Computed values

Calculations on the decomposition of surface-bound HCHO to surface-bound CH2 and O on Ir(111) with 7.8 coadsorbed Cl atoms per nm² (periodic surface cell of 1.03 square nanometres) with harmonic transition-state theory on rev-vdW-DF2 (remark: this method missed its lab check on clean surfaces' barriers; the barrier may be too high, as the path starts above the reactants' lowest state; the search may have missed a lower arrangement of the layer; a lower path, on which other bonds change too, may exist) yield a decadic logarithm of the reactive sticking coefficient at 300 °C in the absence of blocking by the layer of -20.2.
Calculations on the reaction Ru(cymene)(tmm)* → Ru(tmm)* + cymene* on Ru(0001) precovered with 3.8 NH per nm² (1.59 nm² cell, cymene: p-cymene, tmm: trimethylenemethane) with harmonic transition-state theory on optB88-vdW//rev-vdW-DF2 (remark: the same calculation in rev-vdW-DF2 missed its lab check on clean surfaces' barriers; the path may rise further; any barrier to entering the layer is left out; only an estimate, as no saddle converged; may be too fast, as any rise to the separated fragments isn't counted) yield a decadic logarithm of the reactive sticking coefficient at 300 °C in the absence of blocking by the layer of -5.9.